DFT results

wurtzite Al₀.₆₇Sc₀.₃₃N in which Mg replaces 2.08% of the cations and O replaces 2.08% of the anions, fully relaxed, single Al₃₁Sc₁₆MgN₄₇O SQS; HSE06 on r2SCAN+rVV10 geometries (remark: this method missed its lab check); calculated band gap Eg (counting any defect levels) 4.63 eV
single F-for-O substitution in an amorphous oxide with cation composition In:Ga:Zn = 3:2:1, original O-site coordination: 1 Ga + 3 In at 2.00, 2.15, 2.17 and 2.23 Å, respectively; DD-PBE0 (remark: a learned potential made the glass; not checked against measurements; one site in one model; includes a lasting rearrangement of the glass); (+1/-1) level's depth below the conduction band minimum -0.37 eV
vacancy–substitutional complex V_Se–Co_W in a freestanding 2H-WSe₂ sheet; hybrid DFT (HSE06) (remark: may be a broken-symmetry spin state; such sites, shapes and spins missed their lab check); total spin magnetization for charge state +1 0.0 μ_B
reaction Ru(Me-amd)2(CO)2* + H* → Ru(Me-amd)(CO)2* + HMe-amd* on Ru(10-15), HMe-amd: N,N'-dimethylacetamidine, Me-amd: N,N'-dimethylacetamidinate; rev-vdW-DF2 (remark: this method missed its lab check; a lower path, on which other bonds change too, may exist; only an estimate, as no saddle converged; further bonds break past the saddle); activation energy relative to the separately adsorbed reactants 1.23 eV
amorphous InGaZnO4, O atom (bonded to 1 In and 2 Ga at 1.84 to 2.17 Å), defect-free, quenched sample 8; HSE06 on r2SCAN geometries (remark: such values missed their lab check; a learned potential made the glass); ¹⁷O QCC (C_Q) 5.19 MHz
Ta (#136), Cu_Ta, most favorable crystallographically distinct site; DFT (r2SCAN); q_Bader(Cu) -0.96 e; local magnetic moment on Cu 0.0 μ_B; relaxation volume ΔV_rel -7.7 Å^3; shortest Cu-Ta interatomic distance 2.65 angstrom
oxygen vacancy near the a-Al₂O₃/a-InGa₃Zn₂O₈ interface, d = 2.6 Å from interface 1 into a-InGa₃Zn₂O₈, first shell 1 Ga / 2 Zn; TASK (remark: one site in one model; shallow levels aren't counted; includes a wider rearrangement of the stack; a lower structure may be missing); stable charge state at the a-InGa₃Zn₂O₈ VBM 2 e; q(EF = E_CBM), a-InGa₃Zn₂O₈ 0.00 e
CoW₂B₂ (#71); DFT-PBEsol (remark: not checked against measurements); λe-ph 0.311; λtr along the a axis 0.342; transport e-ph coupling strength in the b direction, λtr,b 0.362; transport electron-phonon coupling constant λtr along c 0.353; logarithmically averaged phonon energy ħω_log 29.0 meV
H_i defect in amorphous Ga-Zn oxide, cation ratio Ga:Zn = 1:1, 162-atom supercell, sample 7; DFT (r2SCAN) (remark: a learned potential made the glass; the activation energy is too high, to judge by measurements); long-range migration enthalpy Em from the ground-state site, q = +1 1.27 eV
normal Si-Si bond close to the Si(110)/SiO₂ interface in model 2, 1.9 Å into the Si from interface 2, at a site bonded to 1 O + 3 Si, Fermi level at the VBM of Si; hybrid DFT (HSE06) (remark: one site in one model; not checked against measurements); E_f(q = 0) relative to the neutral as-built site 0.00 eV
gas-phase formation of NbHCl₄ and SiCl(CH₃)₃ from NbCl₅ and SiH(CH₃)₃ via ligand exchange; transition-state theory with Eckart tunneling on ωB97M-V//ωB97X-D3(BJ) (remark: not checked against measurements); log10(k∞/k_coll) at 100 °C -11.1; log10(k∞/k_coll) at 200 °C -10.0; log10(k∞/k_coll) at 300 °C -9.2; log10(k∞/k_coll) at 400 °C -8.6
an extra Ge atom in amorphous Al2O3, charge +4, Fermi level at mid-gap, mean over cells' lowest sites; DD-PBE0 on r2SCAN geometries (remark: not checked against measurements; a learned potential made the glass); solution energy referenced to the isolated Ge atom -1.82 eV
the gas-phase reaction MoO2Br2 + SiH3NHSiH3 → MoO(N(SiH3)2)(OH)Br2, second reactant: a molecular model of an imide bridge; surface modeled: silicon nitride; ωB97M-V//ωB97X-D3(BJ) (remark: not checked against measurements); singlet TS enthalpy relative to isolated reactants (T = 298 K) 102.0 kJ/mol
[Zn(SO₄)(H₂O)₅](aq), octahedral, singlet, ligand bound by 1 sulfuryl O; ligand, in any protonation state: sulfate; ωB97M-V/SMD//B3LYP-D4 with no outer waters; energy of the highest occupied molecular orbital -9.878 eV; LUMO energy level (E_LUMO, potentially a diffuse state) 0.435 eV; implicit solvation energy -349.0 kJ/mol; total dipole moment 28.10 D
o-HfO₂ (Pca2₁, polar), (111) orientation, -2% biaxial strain, uniform P reversal, polar ↔ spacer layer exchange; DFT (r2SCAN) (remark: the same calculation in r2SCAN+rVV10 missed its lab check; real films switch at far lower fields); intrinsic coercive field for forward switching, from the steepest slope of the energy path 12.9 MV/cm; Ec (intrinsic, max. path slope, backward) 13.4 MV/cm
a-InWZnO_x (In:W:Zn = 3:1:2); DFT (r2SCAN) (remark: a learned potential made the glass; not checked against measurements); average electron effective mass 0.352 mₑ; ion-clamped dielectric constant 4.36; density 6.67 g/cm³
amorphous Si₃N₄ surface with 4.3 NH₂ nm⁻² and 4.3 NH nm⁻², reaction N-H* + Ru(EtCp)2 → N-Ru(EtCp)* + EtCpH (Ru(EtCp)2 = bis(ethylcyclopentadienyl)ruthenium) at a full inhibitor layer of butylamine (bound by BuNH2 → C4H11N*; 1.7 per nm²), less one molecule per cell,, cell footprint 1.16 nm²; r2SCAN+rVV10 (remark: not checked against measurements; an unconfirmed saddle; its edge-sharing tetrahedra may be unusually reactive; one patch of a glass that a learned potential made; the slab has a lower form); saddle-point energy relative to the isolated reactants 1.67 eV; Ea from the adsorbed state 2.72 eV; transition-state energy difference between the inhibited and uninhibited surfaces (inhibited − uninhibited, each at its best site) 0.06 eV
tetragonal GeO₂, N_O–Hᵢ complex, charge +1, spin 1/2, about Cs symmetry, nucleus: Ge with 5 O at 1.87 to 1.89 Å and 1 N at 1.95 Å, 1.95 Å from the atom with the most spin; hybrid DFT (HSE06) (remark: the isotropic part lacks core polarization); germanium-73 hyperfine tensor eigenvalue closest to zero 13.3 MHz; principal HFCC A(⁷³Ge), intermediate in magnitude 13.3 MHz; principal component of A(⁷³Ge) with the largest absolute value 14.5 MHz
a-In–Ga–Zn–O with cation ratio In:Ga:Zn = 1:3:6, Ga atom (bonded to 4 O at 1.81 to 1.92 Å) (the lower in coupling of 2 such), quenched structure 4, no defects; HSE06 on r2SCAN geometries (remark: such values missed their lab check; a learned potential made the glass; the sign means little, as η is near 1); ⁷¹Ga quadrupole coupling constant (C_Q) -24.8 MHz
OH-terminated amorphous Al₂O₃ (7.2 OH nm⁻²), reaction [C6H6N]* + Mo(NtBu)2(NMe2)2 → NMe2* + [C6H6N]Mo(NtBu)2(NMe2) (Mo(NtBu)2(NMe2)2 = bis(tert-butylimido)bis(dimethylamido)molybdenum) at a full inhibitor layer of aniline (bound by aniline + OH* → C6H6N* + H2O; 4.5 per nm²), 1.11 nm² slab cell, gas phase at 10 Pa; transition-state theory on r2SCAN+rVV10 (remark: not checked against measurements; a higher saddle may lie on the way; a surface atom is drawn up, over an unknown barrier; an inhibitor lifts off the surface, over an unknown barrier; crowded by its periodic images; from a constrained structure, not a true saddle; includes a rearrangement of the surface; one patch of a glass that a learned potential made; the slab has a lower form; the top may be a constrained point on the way into the layer; with estimated vibrations); log10(net TOF / s⁻¹) at 150 °C, without competing reactions -40.8; log10(net TOF / s⁻¹) at 250 °C, without competing reactions -32.6; log10(net TOF / s⁻¹) at 350 °C, without competing reactions -27.5
CCCHO on the (111) surface of copper; RPBE//rev-vdW-DF2 (remark: the same calculation in rev-vdW-DF2 missed its lab check); ΔE_form with CH₄, H₂O and H₂ gases as the energy reference 7.02 eV
bare wurtzite ZnO(10-10), ordered monolayer of the thiol C18H38S (R-SH → RS* + H*, R = octadecyl, H* on a surface anion), 4.47 molecules per square nanometre, with 3 in the computational cell; optB88-vdW on rev-vdW-DF2 geometries (remark: not checked against measurements); grafting energy per molecule from the vapour onto the ungrafted surface (favourable when negative) -3.86 eV
1,2,4-triazole adsorbed on amorphous SiO2 with 4.1 OH per nm², coverage 0.69 per nm², intact; r2SCAN+rVV10 (remark: distant slab atoms move, so it may depend on the cell's size; one small patch, and a learned potential made the glass; the surface is metastable, as it has a lower form); distortion energy of the surface on adsorption 0.31 eV; adsorbate preparation energy 0.03 eV; interaction energy of adsorbate and substrate frozen in their adsorbed geometries -1.60 eV; Ec^nl contribution to E_ads -0.30 eV
NiLaPO (#129), structure optimized with r2SCAN; r2SCAN with spin–orbit coupling + Boltzmann transport with a constant relaxation time (remark: the same calculation in r2SCAN missed its lab check on Hall coefficients for a constant mean free path; a component's sign depends on the scattering that is assumed; so anisotropic that a polycrystal's value can lie far from the mean; numerically unsure, as it hardly conducts in one direction); normal Hall coefficient at 295 K (low field along a, negative for n-type conduction) -4.76 ×10⁻¹⁰ m³/C; normal Hall coefficient at 295 K in a weak magnetic field parallel to c (negative for n-type conduction) -1.15 ×10⁻¹⁰ m³/C; ordinary Hall effect (OHE) coefficient averaged over orientations at 295 K (weak field, negative for electrons) -3.56 ×10⁻¹⁰ m³/C